{"compound": "LaPdGaAl2(100) slab", "space_group": "Imm2", "system": "thickness t = 8.6 Å", "method": "r2SCAN+SOC", "calculated Eg [eV]": 0.0}
{"compound": "Ba2LuScAu2Te6", "space_group": "C2/m", "method": "SevenNet-l3i5 (machine-learned potential)", "incompressibility [GPa]": 33}
{"compound": "Sr2Sc2O5(010) slab", "space_group": "C2/m", "system": "thickness t = 6.2 Å", "method": "BLYP", "CBM depth below vacuum [eV]": 0.3}
{"compound": "In5CP4", "space_group": "I4/m", "method": "PET-OMAD-S (machine-learned potential)", "isotropic shear modulus μ (Hill approximation) [GPa]": 36.66, "E_Hill [GPa]": 95.76, "C11 [GPa]": 145.3, "C12 [GPa]": 57.16, "C13 [GPa]": 41.55, "C33 [GPa]": 169.9}
{"compound": "Ta2Sn3SSe9", "space_group": "P1", "system": "neutral Se vacancy (V_{Se}) (site 1 of 9), 30-atom supercell", "method": "r2SCAN+D3(BJ)", "mean radial displacement of the defect's first coordination shell (positive outward) [Å]": 0.405, "maximum atomic displacement in the host lattice [Å]": 0.592}
{"compound": "Ta3MnRu2(110) slab", "space_group": "P4/mmm", "system": "thickness t = 6.4 Å", "method": "DFT-PBEsol", "work function φ [eV]": 4.7}
{"compound": "YH2Cl", "space_group": "P6/mmm", "system": "Se replacing Cl (Se_{Cl}), with 25% selenium", "method": "TASK", "remark": "doubtful", "M_tot per cell [Bohr magnetons]": 0.463, "highest spin moment of any atom [Bohr magnetons]": 0.205}
{"compound": "Ti2Zn5Sn", "space_group": "Pbam", "system": "Zr replacing Ti (Zr_{Ti}), 1-in-8 replacement", "method": "N12", "electronic DOS in a window of about ±0.4 eV centered on the Fermi energy [states/eV per atom]": 0.454}
{"compound": "CrB", "system": "(100) surface slab, ca. 9 Å thick, outermost chromium exchanged for tungsten", "method": "hybrid DFT (HSE06)", "work function φ [eV]": 5.0}
{"compound": "Ag5Al7", "space_group": "Pm", "system": "Au replacing Ag (Au_{Ag}) (site 4 of 5), 1-in-10 replacement", "method": "HSEsol", "electronic DOS in a window of about ±0.4 eV centered on the Fermi energy [states/eV per atom]": 0.271}
{"compound": "La2PbI2", "space_group": "P-3m1", "system": "neutral Pb vacancy, 35-atom cell, from the pure elements", "method": "HSE06+D3(BJ)", "remark": "doubtful: it includes the strain energy of another functional's geometry", "formation energy [eV]": 3.2}
{"compound": "Ta4Al5", "space_group": "I4/mmm", "method": "DFT (r2SCAN)", "electronic DOS in a window of about ±0.2 eV centered on the Fermi energy [states/eV per atom]": 0.335}
{"compound": "Rb2ZrSb2", "space_group": "Ibam", "method": "DFT-PBEsol", "incompressibility [GPa]": 17}
{"compound": "Ba2PtAuAl4(010) slab", "space_group": "Amm2", "system": "thickness t = 10.7 Å", "method": "SG4", "electronic DOS in a window of about ±0.2 eV centered on the Fermi energy [states/eV per atom]": 0.576}
{"compound": "Sr2AgGeSi2", "space_group": "Fmmm", "system": "neutral Sr vacancy (V_{Sr}) (next to 2 Ag, 2 Ge and 8 Si), 24-atom supercell", "method": "hybrid DFT (HSE06)", "electronic DOS in a window of about ±0.4 eV centered on the Fermi energy [states/eV per atom]": 0.272}
{"compound": "TiNb5CoNi5", "space_group": "Imm2", "method": "PET-OMat-S (machine-learned potential)", "maximum zone-centre vibrational frequency of the computational cell [cm⁻¹]": 300.5}
{"compound": "RbCl2F(010) slab", "space_group": "Cm", "system": "thickness t = 6.9 Å", "method": "HISS", "CBM depth below vacuum [eV]": 2.8}
{"compound": "TiSi2NbC4", "space_group": "P3m1", "system": "neutral antisite Nb on the Ti sublattice (Nb_{Ti}), 32-atom supercell", "method": "DFT (r2SCAN)", "electronic DOS in a window of about ±0.4 eV centered on the Fermi energy [states/eV per atom]": 0.295}
{"compound": "Sr2SbBr(101) slab", "space_group": "I4_1/amd", "system": "thickness t = 11.6 Å", "method": "r2SCAN+SOC", "CBM depth below vacuum [eV]": 1.4}
{"compound": "LaIr2B2C(100) slab", "space_group": "I4/mmm", "system": "thickness t = 3.8 Å", "method": "hybrid DFT (HSE06)", "calculated Eg [eV]": 0.0}
{"compound": "ZrIrSb", "space_group": "P-42m", "method": "HSE12s+SOC", "electronic DOS in a window of about ±0.4 eV centered on the Fermi energy [states/eV per atom]": 0.137}
{"compound": "FeTlO3", "space_group": "R-3", "method": "hybrid DFT (HSE06)", "remark": "not the ground state", "calculated Eg [eV]": 0.0}
{"compound": "CrPd3Au2", "space_group": "P2/m", "system": "Fe replacing Cr (Fe_{Cr}), 1-in-4 replacement", "method": "DFT (r2SCAN)", "remark": "doubtful: it includes the strain energy of another functional's geometry", "substitutional energy [eV]": 0.3}
{"compound": "Y2ZnAl", "space_group": "Amm2", "system": "neutral Y self-interstitial (Y_{i}), pure-element reservoirs, 24-atom supercell", "method": "PET-MAD-S 1.6 (machine-learned potential)", "formation energy [eV]": 2.4}